1. (101) tetragonal VH2 surface (space group I4/mmm, no. 139): DFT-r2SCAN surface energy 1.00 J/m²
2. Nb2Mn3Si (space group P63/mmc), (20-21) surface: DFT-r2SCAN surface energy 2.35 J/m²
3. (211) cubic PbPdSe surface (space group P2_13, no. 198): DFT-r2SCAN surface energy 0.55 J/m²
4. NbMn2 (space group I4/mmm), (102) surface: r2SCAN+rVV10 surface energy 2.34 J/m²
5. (111) monoclinic NdRuSi2 surface (space group P2_1/m, no. 11): DFT-r2SCAN surface energy 1.51 J/m²
6. (101) orthorhombic BaMgS2 surface (space group Pnma, no. 62): DFT-r2SCAN surface energy 0.59 J/m²
7. (40-1) monoclinic Pr4Mn8GeSi3C4 surface (space group Pm, no. 6): DFT-r2SCAN surface energy 1.74 J/m²
8. YMgZrN3 (space group C2/m), (131) surface: DFT-r2SCAN surface energy 1.13 J/m²